First-principles data

HSE run on low-density a-InGaZnO₄ (ρ = 5.24 g/cm³), O vacancy holding one H (charge 0; as H on metal; the missing O was bonded to 1 In, 1 Ga and 1 Zn; nearest metals Ga at 1.9 Å, Zn at 2.3 Å, In at 2.3 Å, Zn at 2.7 Å and In at 3.2 Å) (remark: not checked against measurements; a learned potential made the glass; it may ionize in a larger cell) finished: energy relative to the mean of the two neighbouring charge states (positive if this form is never stable) = 0.18 eV